compound; space group; case; functional; result
CuGeIrS4; Imma; holes; HSE06 + SOC; "Seebeck coefficient (1e+18 cm⁻³ doping, 900 K) 748 uV/K; Seebeck coefficient (1e+19 cm⁻³ doping, 900 K) 554 uV/K; Seebeck coefficient (1e+20 cm⁻³ doping, 900 K) 357 uV/K; Seebeck coefficient (1e+21 cm⁻³ doping, 900 K) 176 uV/K"
Sn₄Ir₂Rh; R-3m; 193Ir Mössbauer resonance; DFT (r2SCAN); "Ir Mössbauer ΔEQ -3.53 mm/s; electric field gradient (EFG) Vzz at iridium nuclei -22.9 ×10²¹ V/m²; electric field gradient asymmetry η at the iridium nucleus 0.00"
Pt₅Co₄Fe; Pmmm; -; DFT (r2SCAN); electric field gradient asymmetry η at the iron nucleus 0.58
MnSc₂GeSi; C2/m; -; r²SCAN + SOC; "Mn orbital magnetic moment (spin quantization axis along b) 0.013 Bohr magnetons; Mn orbital moment for magnetization along [0.83 0 1] 0.010 Bohr magnetons"